DFT results

According to MACE-MPA-0 (machine-learned potential), Li incorporated on the Mg sublattice (LiMg) in MgCuSn [F-43m] (1/8 substitution) has a substitution energy of 0.1 eV.

At the r²SCAN level, Bi incorporated on the Cu sublattice (BiCu) in CuCo2S4 [I4_1/amd] (1/4 substitution) shows a substitution energy of 1.8 eV.